Calculated properties

| Compound | Space group | Case | Method | Remark | Surface energy [J/m²] |
|---|---|---|---|---|---|
| Cu₂BeSiO₄(110) | I4̄2m, No. 121 | - | r2SCAN+rVV10 | - | 0.76 |
| HgCd₅Te₆(213̄0) | P31m, No. 157 | - | r2SCAN+rVV10 | - | 0.32 |
| NbO2Cl | P4/n | (100) surface | r2SCAN meta-GGA | - | 0.23 |
| defect chalcopyrite HgGa2S4 | I-4 | (103) surface | r2SCAN+rVV10 | - | 0.69 |
| Zr₂₁S₈(100) | I4/m, No. 87 | - | r2SCAN meta-GGA | - | 1.56 |
| NaCrTiO₄(122̄) | P2₁/m, No. 11 | - | r2SCAN meta-GGA | - | 0.86 |
| Sc₇Pd₃₉Sn₈SiB(010) | Imm2, No. 44 | - | r2SCAN meta-GGA | - | 1.37 |
| Hf₃Pt₂CuInGe₂(112̄0) | P3m1, No. 156 | - | r2SCAN meta-GGA | - | 2.08 |
| MgRuAl₂(100) | Fm3̄m, No. 225 | - | r2SCAN meta-GGA | - | 0.88 |
| NaReN₂(0001) | P6₃/mmc, No. 194 | - | r2SCAN+rVV10 | may be polar | 2.72 |
| MoTe₁₅O₄₈(011̄2) | R3̄, No. 148 | - | r2SCAN meta-GGA | - | 1.41 |
| CaGa₂Si₂(0001) | P3̄m1, No. 164 | - | r2SCAN meta-GGA | - | 0.46 |
| BiCu₂O₄(110) | I4₁/a, No. 88 | - | r2SCAN+U+rVV10 | - | 1.12 |
| Ba₃HfO₅(001) | I4̄2m, No. 121 | - | r2SCAN meta-GGA | - | 0.39 |
| CaCu₉In₂(101) | P4/mbm, No. 127 | - | r2SCAN meta-GGA | - | 1.28 |
| LiAgAl6 | Fm-3m | (211) surface | r2SCAN meta-GGA | - | 0.89 |
| V32N3 | P2/m | (10-2) surface | r2SCAN meta-GGA | - | 2.59 |
| CdS₂(102) | P4̄2₁m, No. 113 | - | r2SCAN+rVV10 | - | 0.37 |
| SiAs₄Se₈(100) | F4̄3m, No. 216 | - | r2SCAN+rVV10 | - | 0.26 |
| WC-type HfS | P-6m2 | (0001) surface | r2SCAN meta-GGA | - | 1.77 |
| ZnBe₃Te₄(010) | Pmn2₁, No. 31 | - | r2SCAN+rVV10 | - | 0.50 |
| Cd₆Si₂As₅Cl₅(001) | C2, No. 5 | - | r2SCAN+rVV10 | - | 0.35 |
| PdAsO₄(201̄) | P2/m, No. 10 | - | r2SCAN meta-GGA | - | 0.64 |
| Pd₃AgSn₄(303̄1) | P6₃/mmc, No. 194 | - | r2SCAN meta-GGA | - | 0.96 |
| Sr₃₂Ge₇RuN₃₂(131̄) | C2, No. 5 | - | r2SCAN meta-GGA | - | 0.78 |
| BaPtSi | P213 | (100) surface | DFT (PBEsol) | - | 1.12 |
| perovskite GdScO₃(021) | - | - | r2SCAN meta-GGA | - | 1.62 |
| Y₃Ni₂RhSb₃(110) | I4̄m2, No. 119 | treated as non-magnetic | r2SCAN meta-GGA | - | 1.18 |
| Ag₂Ta₄O₁₁(112̄6) | R3̄c, No. 167 | - | r2SCAN meta-GGA | - | 1.20 |
| MgSb₂O₆(201) | P4₂/mnm, No. 136 | - | r2SCAN meta-GGA | - | 1.57 |
| Ta2Co2GeSi | I-42d | (100) surface, no spin | r2SCAN meta-GGA | may be polar | 2.97 |
| W₃Ir₂ZnC(211) | Fd3̄m, No. 227 | - | DFT (PBEsol) | - | 2.57 |